Computed values

At the HSE12s level, a Ni atom occupying a Pd lattice site (NiPd) (site 3 of 5) in tetragonal MnPd$_{14}$Au (P4/mmm) (site fraction 1/28) shows a density of states within about 0.4 eV of the Fermi level of 0.410 states/eV per atom, a spin polarisation near the Fermi level of -55.29 %, a net spin moment of the cell of 19.73 μB and a largest spin moment on one atom of 4.581 μB.
According to PBEsol, a neutral vacant Y site (VY) in trigonal YCu$_2$As$_2$ (P-3m1) (30-atom host supercell) has a density of states within about 0.4 eV of the Fermi level of 0.515 states/eV per atom.
According to HSE06, Y3AsS2 (Immm) has a density of states within about 0.4 eV of the Fermi level of 0.322 states/eV per atom.
According to BEEF-vdW, tetragonal V$_7$Pt (I4/mmm) has a density of states within about 0.4 eV of the Fermi level of 0.956 states/eV per atom.
According to HSE12, neutral antisite Mg on the As sublattice (MgAs) in orthorhombic MgPd$_2$As (Pnma) (32-atom host supercell) has a density of states within about 0.4 eV of the Fermi level of 0.238 states/eV per atom.
At the HSE12s level, tetragonal Sr$_2$Ir$_4$SnSb$_3$ (P-4m2) shows a density of states within about 0.4 eV of the Fermi level of 0.399 states/eV per atom.
At the WC level, As substituting for C in Ge5Si2C (Cmm2) (1 in 4) shows a density of states within about 0.4 eV of the Fermi level of 0.164 states/eV per atom.
According to HSEsol, neutral antisite Al on the Cu sublattice (AlCu) in tetragonal Ru$_2$CuAl$_3$ (P4/mmm) (24-atom host supercell) has a density of states within about 0.4 eV of the Fermi level of 0.220 states/eV per atom.
According to r²SCAN+D3(BJ)-ATM, neutral antisite Sn on the Au sublattice (SnAu) (next to 1 Ag, 6 In and 1 Sn) in triclinic AgIn$_6$Au$_5$Sn$_3$ (P1) (30-atom host supercell) has a density of states within about 0.4 eV of the Fermi level of 0.319 states/eV per atom.
According to HSE06, monoclinic Zr$_2$Ta$_3$Si$_4$ (P2$_1$/c) has a density of states within about 0.4 eV of the Fermi level of 0.277 states/eV per atom.
At the rVV10 level, a neutral Se self-interstitial (Se$_\text{i}$) in monoclinic HfTaTi$_2$Se$_8$ (Cm) (36-atom host supercell) shows a density of states within about 0.4 eV of the Fermi level of 0.412 states/eV per atom.
According to rev-vdW-DF2, a Sn atom occupying a Se lattice site (SnSe) (site 1 of 4) in 4Hc-tantalum(IV) selenide (P6$_3$mc) (site fraction 1/24) has a density of states within about 0.4 eV of the Fermi level of 0.605 states/eV per atom.
At the HSE06 level, neutral antisite Cu on the Al sublattice (CuAl) (next to 10 Al, 1 Cu and 1 Mo) in triclinic MoCuAl$_{10}$ (P-1) (36-atom host supercell) shows a density of states within about 0.4 eV of the Fermi level of 0.391 states/eV per atom.
At the SCAN+rVV10 level, a neutral Y vacancy in Mg3Y3PdAuCu (P3) (27-atom cell) (remark: doubtful: the average over energy may be far from the value at the Fermi level itself, and can even change the other way) shows a density of states within about 0.4 eV of the Fermi level of 0.714 states/eV per atom.
At the r2SCAN level, tetragonal ScZrTi$_2$P$_2$ (I4mm) shows a density of states within about 0.4 eV of the Fermi level of 0.698 states/eV per atom.
At the LDA level, rhombohedral Ta$_2$Cr$_3$Fe (R-3m) shows a density of states within about 0.4 eV of the Fermi level of 1.309 states/eV per atom, a spin polarisation near the Fermi level of 4.46 % and a largest spin moment on one atom of 0.667 μB.
According to SG4, a neutral Ca vacancy in CaLa2SnO (P4/mmm) (30-atom cell) has a density of states within about 0.4 eV of the Fermi level of 0.712 states/eV per atom.
At the rVV10 level, a P atom occupying a Cu lattice site (PCu) in orthorhombic Ba$_2$CuO$_3$ (Immm) (doped with 20% phosphorus) (remark: doubtful: the average over energy may be far from the value at the Fermi level itself, and can even change the other way) shows a density of states within about 0.4 eV of the Fermi level of 0.133 states/eV per atom.
At the HSE06 level, a Ti atom occupying a Ta lattice site (TiTa) (site 3 of 3) in rhombohedral ordered Ta$_{0.75}$Nb$_{0.25}$C (R-3m) (doped with 5.56% titanium) shows a density of states within about 0.4 eV of the Fermi level of 0.272 states/eV per atom.
According to HISS, a C atom occupying a P lattice site (CP) (site 1 of 2) in orthorhombic MgPtP (Pmc2$_1$) (site fraction 1/8) has a density of states within about 0.4 eV of the Fermi level of 0.142 states/eV per atom.
At the PBEsol level, a neutral vacant Sb site (VSb) (site 2 of 2) in tetragonal ordered Ca$_4$Sb$_{2.5}$P$_{0.5}$ (I-4) (28-atom host supercell) shows a density of states within about 0.4 eV of the Fermi level of 0.350 states/eV per atom.
At the HSE06 level, a Pt atom occupying a Ni lattice site (PtNi) in monoclinic WNi$_4$ (C2/m) (site fraction 1/24) shows a density of states within about 0.4 eV of the Fermi level of 0.527 states/eV per atom.
According to r²SCAN+rVV10+SOC, a B atom occupying a C lattice site (BC) (site 1 of 6) in trigonal TiMoSiC$_3$ (P3m1) (site fraction 1/18) has a density of states within about 0.4 eV of the Fermi level of 0.257 states/eV per atom.
At the AM05 level, tetragonal Pt$_{12}$Ni$_3$Cu (P4/mmm) shows a density of states within about 0.4 eV of the Fermi level of 1.364 states/eV per atom, a spin polarisation near the Fermi level of -21.70 % and a largest spin moment on one atom of 0.662 μB.
At the PBEsol+SOC level, a Zr atom occupying an Al lattice site (ZrAl) in C11b Cr$_2$Al (site fraction 1/9) shows a density of states within about 0.4 eV of the Fermi level of 0.794 states/eV per atom.
According to optB86b-vdW, trigonal Sc$_6$RuP$_2$ (P31m) has a density of states within about 0.4 eV of the Fermi level of 1.052 states/eV per atom.
According to rSCAN, a P atom occupying a Te lattice site (PTe) in tetragonal PbTe$_2$ (I4/mcm) (site fraction 1/16) has a density of states within about 0.4 eV of the Fermi level of 0.243 states/eV per atom.
At the r²SCAN+D3(BJ) level, a neutral vacant Se site (Va$_\text{Se}$) (site 6 of 7) in monoclinic VPt$_3$SSe$_7$ (Pm) (24-atom host supercell) shows a density of states within about 0.4 eV of the Fermi level of 0.251 states/eV per atom, a spin polarisation near the Fermi level of 30.42 %, a net spin moment of the cell of 2.574 μB and a largest spin moment on one atom of 1.448 μB.
According to HSE06, a Ta atom occupying an Al lattice site (TaAl) in hexagonal Ti$_2$AlN (P6$_3$/mmc) (site fraction 1/8) has a density of states within about 0.4 eV of the Fermi level of 0.358 states/eV per atom.
According to vdW-DF-cx, CsCl-type IrAl (remark: doubtful: the average over energy may be far from the value at the Fermi level itself, and can even change the other way) has a density of states within about 0.4 eV of the Fermi level of 0.375 states/eV per atom.
At the r2SCAN level, a K atom occupying a Sr lattice site (KSr) (next to 5 F and 4 O) in tetragonal Sr$_2$MnO$_3$F (P4/nmm) (doped with 12.5% potassium) (remark: not the ground state) shows a density of states within about 0.4 eV of the Fermi level of 0.155 states/eV per atom, a spin polarisation near the Fermi level of 99.98 %, a net spin moment of the cell of 15 μB and a largest spin moment on one atom of 3.421 μB.
According to r²SCAN+SOC, VTaNbC3 (P3m1) has a density of states within about 0.4 eV of the Fermi level of 0.402 states/eV per atom.